{"compound": "CaScTaPt2", "space_group": "I-4m2", "method": "HISS", "average volume per atom [Å³ per atom]": 21.5}
{"compound": "B3As2N", "space_group": "Cmc21", "method": "GFN1-xTB (tight binding)", "average volume per atom [Å³ per atom]": 10.4}
{"compound": "TaNbCu3In3", "space_group": "P4mm, #99", "method": "PET-OMAD-S (machine-learned potential)", "average volume per atom [Å³ per atom]": 16.8}
{"compound": "Cs2AuH5", "space_group": "I4mm, #107", "method": "r²SCAN", "average volume per atom [Å³ per atom]": 23.2}